Compound & Symmetry & Theory & Result \\
\hline
NaSr3Br7 & Cmcm & r²SCAN+rVV10 & electron DOS effective mass 0.37 m_e; effective conduction band density of states (300 K) 5.5e+18 cm^-3; energy separation to the next conduction band 0.61 eV; valence-band hole effective mass 1.4 m_e; density-of-states mass m$_{d}$* for holes 6.8 m_e; valence-band effective DOS at 300 K 4.4e+20 cm^-3 \\
HgI2-type ZnCl$_{2}$ & - & r²SCAN+rVV10 & electron DOS effective mass 0.38 m_e; effective conduction band density of states (300 K) 6e+18 cm^-3; energy separation to the next conduction band 1.12 eV; valence-band hole effective mass 2.4 m_e; density-of-states mass m$_{d}$* for holes 5.0 m_e; valence-band effective DOS at 300 K 2.8e+20 cm^-3 \\
monoclinic Sr$_{5}$PbS$_{6}$ (strontium lead sulfide) & C2/m & r²SCAN+rVV10 & electron DOS effective mass 1.0 m_e; effective conduction band density of states (300 K) 2.6e+19 cm^-3; energy separation to the next conduction band 0.57 eV; valence-band hole effective mass 3.6 m_e; density-of-states mass m$_{d}$* for holes 5.3 m_e; valence-band effective DOS at 300 K 3e+20 cm^-3 \\
CaLaFeVO6 & P1 & r²SCAN+U & electron DOS effective mass 4.7 m_e; effective conduction band density of states (300 K) 2.6e+20 cm^-3; E(next same-spin CB) − E(lowest CB) 0.00 eV; valence-band hole effective mass 22 m_e; density-of-states mass m$_{d}$* for holes 14 m_e; valence-band effective DOS at 300 K 1.3e+21 cm^-3 \\
Ca2AlNbO6 & C2/m & DFT-r2SCAN & electron DOS effective mass 1.8 m_e; effective conduction band density of states (300 K) 6.1e+19 cm^-3; energy separation to the next conduction band 0.10 eV; valence-band hole effective mass 1.8 m_e; density-of-states mass m$_{d}$* for holes 3.6 m_e; valence-band effective DOS at 300 K 1.7e+20 cm^-3 \\
monoclinic BiCuMgS$_{3}$ (bismuth copper magnesium sulfide) & P2$_{1}$/m & DFT-r2SCAN & electron DOS effective mass 1.2 m_e; effective conduction band density of states (300 K) 3.3e+19 cm^-3; energy separation to the next conduction band 0.00 eV; valence-band hole effective mass 1.3 m_e; density-of-states mass m$_{d}$* for holes 3.3 m_e; valence-band effective DOS at 300 K 1.5e+20 cm^-3 \\
monoclinic ZnTbB$_{5}$O$_{10}$ & P2$_{1}$/c & DFT-r2SCAN & electron DOS effective mass 0.69 m_e; effective conduction band density of states (300 K) 1.4e+19 cm^-3; energy separation to the next conduction band 0.76 eV; valence-band hole effective mass 9.2 m_e; density-of-states mass m$_{d}$* for holes 16 m_e; valence-band effective DOS at 300 K 1.6e+21 cm^-3 \\
monoclinic Na$_{2}$UO$_{3}$ (sodium uranium oxide) & C2/m & r²SCAN+U & electron DOS effective mass 5.0 m_e; effective conduction band density of states (300 K) 2.8e+20 cm^-3; E(next same-spin CB) − E(lowest CB) 0.38 eV; energy separation to the opposite-spin conduction band minimum 0.66 eV; valence-band hole effective mass 28 m_e; density-of-states mass m$_{d}$* for holes 14 m_e \\
Rb2NaFeOF5 & I4mm & r²SCAN+U & electron DOS effective mass 4.4 m_e; effective conduction band density of states (300 K) 2.3e+20 cm^-3; E(next same-spin CB) − E(lowest CB) 1.36 eV; valence-band hole effective mass 20 m_e; density-of-states mass m$_{d}$* for holes 18 m_e; valence-band effective DOS at 300 K 1.9e+21 cm^-3 \\
trigonal LiAgPuCl$_{6}$ (lithium silver plutonium chloride) & P$\bar{3}$1c & r²SCAN+rVV10 & electron DOS effective mass 13 m_e; effective conduction band density of states (300 K) 1.2e+21 cm^-3; E(next same-spin CB) − E(lowest CB) 0.00 eV; energy separation to the opposite-spin conduction band minimum 1.11 eV; valence-band hole effective mass 5.7 m_e; density-of-states mass m$_{d}$* for holes 7.0 m_e \\
Cs2BaP4O12 & I-4 & DFT-r2SCAN & electron DOS effective mass 0.53 m_e; effective conduction band density of states (300 K) 9.7e+18 cm^-3; energy separation to the next conduction band 1.06 eV; valence-band hole effective mass 41 m_e; density-of-states mass m$_{d}$* for holes 35 m_e; valence-band effective DOS at 300 K 5.1e+21 cm^-3 \\
FeIn(AsO4)2 & I-4m2 & r²SCAN+U & electron DOS effective mass 12 m_e; effective conduction band density of states (300 K) 1e+21 cm^-3; E(next same-spin CB) − E(lowest CB) 0.00 eV; valence-band hole effective mass 3.6 m_e; density-of-states mass m$_{d}$* for holes 4.7 m_e; valence-band effective DOS at 300 K 2.5e+20 cm^-3 \\
MnIn(BF4)2 & P-3m1 & r²SCAN+U & electron DOS effective mass 2.9 m_e; effective conduction band density of states (300 K) 1.2e+20 cm^-3; E(next same-spin CB) − E(lowest CB) 0.68 eV; valence-band hole effective mass 0.36 m_e; density-of-states mass m$_{d}$* for holes 1.8 m_e; valence-band effective DOS at 300 K 6.1e+19 cm^-3 \\
tetragonal NaLi$_{4}$I$_{5}$ (sodium lithium iodide) & I4/mmm & r²SCAN+rVV10 & electron DOS effective mass 0.49 m_e; effective conduction band density of states (300 K) 8.7e+18 cm^-3; energy separation to the next conduction band 0.08 eV; valence-band hole effective mass 1.5 m_e; density-of-states mass m$_{d}$* for holes 5.3 m_e; valence-band effective DOS at 300 K 3.1e+20 cm^-3 \\
triclinic C$_{17}$H$_{11}$Br$_{2}$NO$_{2}$ & P$\bar{1}$ & r²SCAN+rVV10 & electron DOS effective mass 6.3 m_e; effective conduction band density of states (300 K) 3.9e+20 cm^-3; energy separation to the next conduction band 0.28 eV; valence-band hole effective mass 5.8 m_e; density-of-states mass m$_{d}$* for holes 5.8 m_e; valence-band effective DOS at 300 K 3.5e+20 cm^-3 \\
rhombohedral Ra$_{2}$BiI (radium bismuth iodide) & R$\bar{3}$m & r²SCAN+rVV10 & electron DOS effective mass 1.0 m_e; effective conduction band density of states (300 K) 2.5e+19 cm^-3; energy separation to the next conduction band 1.30 eV; valence-band hole effective mass 2.4 m_e; density-of-states mass m$_{d}$* for holes 11 m_e; valence-band effective DOS at 300 K 8.5e+20 cm^-3 \\
CsPb(BF4)Cl2 & P-4m2 & DFT-r2SCAN & electron DOS effective mass 2.9 m_e; effective conduction band density of states (300 K) 1.2e+20 cm^-3; energy separation to the next conduction band 0.13 eV; valence-band hole effective mass 0.64 m_e; density-of-states mass m$_{d}$* for holes 1.2 m_e; valence-band effective DOS at 300 K 3.5e+19 cm^-3 \\
monoclinic CsLaTiS$_{4}$ (cesium lanthanum titanium sulfide) & P2$_{1}$/m & r²SCAN+rVV10 & electron DOS effective mass 4.6 m_e; effective conduction band density of states (300 K) 2.5e+20 cm^-3; energy separation to the next conduction band 0.07 eV; valence-band hole effective mass 1.5 m_e; density-of-states mass m$_{d}$* for holes 3.2 m_e; valence-band effective DOS at 300 K 1.4e+20 cm^-3 \\
monoclinic Sr$_{2}$Mn$_{3}$O$_{8}$ (strontium manganese oxide) & C2/m & r²SCAN+U & electron DOS effective mass 6.2 m_e; effective conduction band density of states (300 K) 3.9e+20 cm^-3; E(next same-spin CB) − E(lowest CB) 0.12 eV; valence-band hole effective mass 3.8 m_e; density-of-states mass m$_{d}$* for holes 5.5 m_e; valence-band effective DOS at 300 K 3.2e+20 cm^-3 \\
monoclinic Ag$_{2}$CsBr$_{2}$F & P2$_{1}$/m & r²SCAN+rVV10 & electron DOS effective mass 0.34 m_e; effective conduction band density of states (300 K) 5e+18 cm^-3; energy separation to the next conduction band 2.58 eV; valence-band hole effective mass 1.7 m_e; density-of-states mass m$_{d}$* for holes 2.5 m_e; valence-band effective DOS at 300 K 9.9e+19 cm^-3 \\
K₂TiCl₄F & P4/mmm & r²SCAN+U+rVV10 & electron DOS effective mass 17 m_e; effective conduction band density of states (300 K) 1.8e+21 cm^-3; E(next same-spin CB) − E(lowest CB) 0.00 eV; valence-band hole effective mass 38 m_e; density-of-states mass m$_{d}$* for holes 15 m_e; valence-band effective DOS at 300 K 1.5e+21 cm^-3 \\
orthorhombic Cs$_{2}$NiAuO$_{4}$ (cesium nickel gold oxide) & Fdd2 & r²SCAN+U+rVV10 & electron DOS effective mass 17 m_e; effective conduction band density of states (300 K) 1.8e+21 cm^-3; E(next same-spin CB) − E(lowest CB) 0.00 eV; valence-band hole effective mass 2.5 m_e; density-of-states mass m$_{d}$* for holes 3.2 m_e; valence-band effective DOS at 300 K 1.4e+20 cm^-3 \\
triclinic Mg$_{3}$Ti$_{9}$O$_{20}$ (magnesium titanium oxide) & P1 & r²SCAN+U & electron DOS effective mass 4.9 m_e; effective conduction band density of states (300 K) 2.7e+20 cm^-3; E(next same-spin CB) − E(lowest CB) 0.04 eV; energy separation to the opposite-spin conduction band minimum 0.04 eV; valence-band hole effective mass 35 m_e; density-of-states mass m$_{d}$* for holes 7.8 m_e \\
cubic perovskite VRbF$_{3}$ & - & r²SCAN+U & electron DOS effective mass 0.49 m_e; effective conduction band density of states (300 K) 8.5e+18 cm^-3; E(next same-spin CB) − E(lowest CB) 0.38 eV; valence-band hole effective mass 20 m_e; density-of-states mass m$_{d}$* for holes 44 m_e; valence-band effective DOS at 300 K 7.3e+21 cm^-3 \\
rhombohedral TlBa$_{2}$ReO$_{6}$ (thallium barium rhenium oxide) & R$\bar{3}$ & DFT-r2SCAN & electron DOS effective mass 2.5 m_e; effective conduction band density of states (300 K) 9.8e+19 cm^-3; energy separation to the next conduction band 0.20 eV; valence-band hole effective mass 0.74 m_e; density-of-states mass m$_{d}$* for holes 2.4 m_e; valence-band effective DOS at 300 K 9.4e+19 cm^-3 \\
Cs2NaUCl6 & Fm-3m & r²SCAN+U & electron DOS effective mass 3.0 m_e; effective conduction band density of states (300 K) 1.3e+20 cm^-3; E(next same-spin CB) − E(lowest CB) 0.00 eV; energy separation to the opposite-spin conduction band minimum 0.18 eV; density-of-states mass m$_{d}$* for holes 24 m_e; valence-band effective DOS at 300 K 2.9e+21 cm^-3 \\
C16H18N2 & P-1 & r²SCAN+rVV10 & electron DOS effective mass 4.7 m_e; effective conduction band density of states (300 K) 2.6e+20 cm^-3; energy separation to the next conduction band 1.86 eV; valence-band hole effective mass 1.4 m_e; density-of-states mass m$_{d}$* for holes 4.6 m_e; valence-band effective DOS at 300 K 2.4e+20 cm^-3 \\
monoclinic Zn$_{3}$AsAt$_{3}$ & Pm & r²SCAN+rVV10 & electron DOS effective mass 0.11 m_e; effective conduction band density of states (300 K) 9.4e+17 cm^-3; energy separation to the next conduction band 0.83 eV; valence-band hole effective mass 0.99 m_e; density-of-states mass m$_{d}$* for holes 1.4 m_e; valence-band effective DOS at 300 K 4e+19 cm^-3 \\
tetragonal CsSn$_{2}$Br$_{5}$ (cesium tin bromide) & I4/mcm & r²SCAN+rVV10 & electron DOS effective mass 1.1 m_e; effective conduction band density of states (300 K) 3e+19 cm^-3; energy separation to the next conduction band 0.45 eV; valence-band hole effective mass 2.8 m_e; density-of-states mass m$_{d}$* for holes 6.1 m_e; valence-band effective DOS at 300 K 3.7e+20 cm^-3 \\
orthorhombic LaNbPt$_{2}$Sn$_{2}$ intermetallic & Pmn2$_{1}$ & DFT-r2SCAN & electron DOS effective mass 1.8 m_e; effective conduction band density of states (300 K) 6.1e+19 cm^-3; energy separation to the next conduction band 0.00 eV; valence-band hole effective mass 0.77 m_e; density-of-states mass m$_{d}$* for holes 1.5 m_e; valence-band effective DOS at 300 K 4.4e+19 cm^-3 \\
trigonal KInPaCl$_{6}$ (potassium indium protactinium chloride) & P$\bar{3}$1c & r²SCAN+rVV10 & electron DOS effective mass 15 m_e; effective conduction band density of states (300 K) 1.5e+21 cm^-3; E(next same-spin CB) − E(lowest CB) 0.00 eV; energy separation to the opposite-spin conduction band minimum 0.34 eV; density-of-states mass m$_{d}$* for holes 21 m_e; valence-band effective DOS at 300 K 2.4e+21 cm^-3 \\
monoclinic Tl$_{3}$CuMn$_{2}$Cl$_{9}$ (thallium copper manganese chloride) & C2/m & r²SCAN+U & electron DOS effective mass 0.87 m_e; effective conduction band density of states (300 K) 2.1e+19 cm^-3; E(next same-spin CB) − E(lowest CB) 3.41 eV; valence-band hole effective mass 1.5 m_e; density-of-states mass m$_{d}$* for holes 2.9 m_e; valence-band effective DOS at 300 K 1.2e+20 cm^-3 \\